HSE06 gives the (111) surface of WIr3 (Pm-3m) (4.5 Å thick layer) (remark: doubtful: it includes the strain energy of another functional's geometry) a specific surface energy of 2.60 J m-2. HSE06 gives As substituting for Te (AsTe) (site 1 of 2) in CdZn3S2Te2 (P3m1) (1 of 8 replaced) (remark: doubtful) a total spin magnetic moment of the cell of 0.000 μ_B and a largest local magnetic moment (spin contribution) of 0.000 μ_B. PBEsol predicts that LaAu5Ga2Sn (P4/mmm) has an average DOS within approximately ±0.4 eV of the Fermi level of 0.394 states/eV per atom. PBEsol predicts that the (100) surface of YbCeSe3 (Cmcm) (4.0 Å thick layer) has a specific surface energy of 0.57 J m-2.